DFT results

[DFT-r2SCAN] Sr3As2 (space group R-3c), no spin: density = 3.68 g/cm³, cohesive energy = 3.53 eV/atom
[r2SCAN+rVV10] BiRuO5 (space group R-3c, No. 167): density = 7.91 g/cm³, energy above competing phases = 292 meV/atom, cohesive energy = 4.14 eV/atom, states at Fermi level = 0.29 per eV per atom
[r2SCAN+rVV10] Fe7Ge (space group Fm-3m): net magnetic moment = 2.35 μB per atom
[DFT-r2SCAN] Nb2MoO6 (space group P21/c, No. 14): theoretical band gap = 0.56 eV
[HSE06, with r2SCAN's spin-orbit correction] t-Te: theoretical band gap in the cell = 0.42 eV [experimental value: band gap 0.34 eV (crystalline Te)]
[DFT-r2SCAN] Ti2NiGe2 (space group P63/mmc, No. 194): net magnetic moment = 0.00 μB per atom
[r2SCAN+rVV10] InAlSnO5 (space group Cc, No. 9): theoretical least direct gap = 2.74 eV
[r2SCAN+rVV10] LiPb3MnTa4S9 (space group R3m, No. 160): largest atomic moment = 3.84 μB, magnetisation = 0.00 T, size of the spin polarisation at Fermi level = 0.00 %, lead of parallel spins over the best other order = -295.4 meV per magnetic atom
[DFT-HSE06] LaWO3 (space group Pnma, No. 62): volume = 13.1 Å³ per atom
[r2SCAN+rVV10] NbPd3Te3 (space group Pnma, No. 62): density = 8.60 g/cm³, energy above competing phases = 65 meV/atom, cohesive energy = 4.34 eV/atom, states at Fermi level = 0.31 per eV per atom
[r2SCAN+U] SrAcFeTaO6 (space group P1, No. 1): volume = 13.3 Å³ per atom
[DFT-r2SCAN] InMoO3 (space group R3c, No. 161): volume = 12.3 Å³ per atom
[DFT-r2SCAN] Ta2MoN (space group P4/nmm, No. 129): formation energy = -0.58 eV per atom
[DFT-r2SCAN] TiTcO4 (space group I41md, No. 109): largest atomic moment = 1.58 μB, magnetisation = 0.00 T, lead of parallel spins over the best other order = -99 meV per magnetic atom
[DFT-r2SCAN] CsKNaSb(0001) surface (space group P-3m1, No. 164): surface energy = 0.07 J/m²
[DFT-r2SCAN] Sc3Ti5N8 (space group R-3m): volume = 10.1 Å³ per atom
[DFT-r2SCAN] MnCu3AlB (space group Aem2, No. 39): theoretical band gap = 0.00 eV
[DFT-r2SCAN] Ba2La2Ti4H3O9 (space group P63/mmc): density = 5.84 g/cm³, energy above competing phases = 74 meV/atom, cohesive energy = 5.87 eV/atom, states at Fermi level = 0.24 per eV per atom
[DFT-r2SCAN] HfMoCo4Al2 (space group P4/mmm, No. 123): net magnetic moment = 0.50 μB per atom
[DFT-r2SCAN] BeB10C4 (space group C2), (11-2) surface (remark: may be polar): surface energy = 2.51 J/m²
[DFT-r2SCAN] AlRhO3 (space group Pc, No. 7), NM calculation: density = 6.16 g/cm³, cohesive energy = 5.54 eV/atom, states at Fermi level = 0.394 per eV per atom
[r2SCAN+DMFT at 600 K with J = 0.57 eV and a fixed double counting, paramagnetic] Ti4Fe3Zn5 (space group P-6m2, No. 187), j: 0.57, double counting: fixed, bands: r2scan, kelvin: 600: paramagnet's gap by DMFT = 0.0 eV, paramagnet's largest lasting local moment along one axis by DMFT = 0.64 μB, largest instantaneous local moment along one axis by DMFT = 1.78 μB
[DFT-r2SCAN] SrRuO5 (space group P21/c): volume = 15.2 Å³ per atom
[DFT-r2SCAN] BaCu3Ga5 (space group P21/m, No. 11): density = 7.09 g/cm³, energy above competing phases = 25 meV/atom
[DFT-r2SCAN] Ca2ZrO3 (space group I4/mmm, No. 139): density = 4.70 g/cm³, energy above competing phases = 217 meV/atom, cohesive energy = 5.97 eV/atom, states at Fermi level = 0.26 per eV per atom
[DFT-r2SCAN] BaScCo3 (space group P4/nmm, No. 129): net magnetic moment = 0.81 μB per atom
[r2SCAN+U] Fe3O4 (space group C2/m, No. 12): formation energy = -1.61 eV per atom [experimental value: Fe3O4 (spinel, Fd-3m): formation enthalpy -267 kcal/mol (298 K)]
[DFT-r2SCAN] Sc2MoN (space group P-1): net magnetic moment = 0.00 μB per atom
[DFT-r2SCAN] TiNiP (space group Pnma): formation energy = -1.13 eV per atom
[r2SCAN+rVV10] LaAsS (space group Pnma): volume = 23.9 Å³ per atom
[optB86b-vdW] SbICl6 (space group C2/m, No. 12): formation energy = -0.66 eV per atom
[DFT-r2SCAN] CaRuInGe2 (space group P21/m, No. 11): volume = 20.8 Å³ per atom